{"formula": "gaseous Rh(thd)(CO)2", "case": "name: dicarbonyl(2,2,6,6-tetramethyl-3,5-heptanedionato)rhodium", "xc": "G0W0@ωB97X-D3(BJ)//ωB97X-D3(BJ)", "remark": "not checked against measurements", "EB of occupied level 31 (numbered from the HOMO, degenerate levels grouped) [eV]": 19.2, "EB of occupied level 32 (numbered from the HOMO, degenerate levels grouped) [eV]": 19.5, "EB of occupied level 33 (numbered from the HOMO, degenerate levels grouped) [eV]": 20.9, "EB of occupied level 34 (numbered from the HOMO, degenerate levels grouped) [eV]": 22.4, "EB of occupied level 35 (numbered from the HOMO, degenerate levels grouped) [eV]": 23.7, "EB of occupied level 36 (numbered from the HOMO, degenerate levels grouped) [eV]": 25.8}